The initial uptake of (1-ethyl-1,4-cyclohexadiene)(ethylbenzene)ruthenium with no inhibitor on NH2/NH-terminated a-Si3N4 (4.3 and 4.3 nm⁻², respectively) versus OH-terminated a-SiO2 (4.1 nm⁻²) (precursor at 10 Pa) was studied in transition-state theory on HSE06-D3(BJ)//r2SCAN+rVV10 (no better than guessing on published processes) (remark: r2SCAN+rVV10 missed its lab check on sticking probabilities; first steps on ideal surfaces, not a film's selectivity; one patch of a glass that a learned potential made; the limits are for a further step that takes 1 s or no time; the reference surface relaxed to a lower form; the slab has a lower form; this approach missed its lab check on selectivity; uptake on Si3N4 is rough; uptake on SiO2 is rough), where its lower limit of log10 of the uptake rate on Si3N4 over that on SiO2 at 150 °C equals -14.9, its lower limit of log10 of the uptake rate on Si3N4 over that on SiO2 at 250 °C equals -12.0, its lower limit of log10 of the uptake rate on Si3N4 over that on SiO2 at 350 °C equals -9.7, its upper limit of lg(R_Si3N4/R_SiO2) at T = 150 °C equals -9.8, its upper limit of lg(R_Si3N4/R_SiO2) at T = 250 °C equals -4.1 and its upper limit of lg(R_Si3N4/R_SiO2) at T = 350 °C equals -1.6.

the second transition state in the aqueous cleavage of the Sn-O bond of Sn(OH)3-OSn(OH)3 (a cluster model of SnO2) by HF with H3O⁺ (3 further explicit waters, etchant at 1 mol/L, its parts already together, a path on which the metal first binds the new group; at this point: Sn-O breaks) was studied in B3LYP-D4/C-PCM, where its Sn-O bond distance (bond to the leaving group) equals 3.138 angstrom and its unsigned wavenumber of the imaginary mode equals 90 1/cm.